r2SCAN+rVV10 run on cubic ScS (100)/rhombohedral GeTe (11-20) junction finished: shortest interfacial contact distance = 2.86 angstrom, potential step due to the interface dipole = -1.64 eV
r2SCAN+rVV10 with HSE06 band edges run on F-43m GaAs(100) on Fm-3m YN(100) finished: valence band discontinuity ΔEv (positive if higher in GaAs) = 1.10 eV, conduction band discontinuity ΔEc (positive if higher in GaAs) = 1.34 eV
r2SCAN+rVV10 with HSE06 band edges run on P63/mmc TaS2(0001) on Fm-3m BaSe(100) (remark: this method failed a lab check: a barrier's change between two metals on one substrate) finished: electron injection barrier = 2.43 eV, hole injection barrier = 0.239 eV
r2SCAN+rVV10 run on Co3Si5P (space group P-3m1, #164), partner: Cu(111) finished: Wad on Cu(111) (r²SCAN+rVV10) = 2.37 J/m², wetting ratio with the copper (111) surface calculated using r2SCAN with the rVV10 van der Waals correction = 0.64, r2SCAN+rVV10 interfacial energy with Cu(111) = 0.20 J/m²